Computed values

| compound | space group | functional | remark | energy of mixing ΔE_mix (reference states: HfZrO₄ and HfTiO₄, both in space group Pban) [meV per atom] |
|---|---|---|---|---|
| Hf₂ZrTiO₈ | P-42m | SCAN | doubtful: it includes the strain energy of another functional's geometry | -9.024 |